A Zn atom (with a share of the trapped electrons; neighbours O at 1.94, 2.07 and 2.16 Å; nearest metal Zn at 2.45 Å; 4.13 Å from the defect) at interstitial H (charge -1; as a hydroxyl; nearest metals Zn at 2.5 Å, Zn at 2.6 Å, Zn at 2.7 Å, Zn at 2.8 Å and Zn at 2.9 Å) in amorphous Ga-Zn oxide (Ga:Zn = 1:5) was studied in LAK on r2SCAN geometries (remark: such values missed their lab check; a learned potential made the glass; metals trap two of the electrons, and in HSE06 such forms are almost never as stable as charge +1; includes a lasting rearrangement of the glass; the sign means little, as η is near 1), where its ⁶⁷Zn C_Q equals -22.7 MHz and its quadrupole asymmetry parameter η equals 0.90.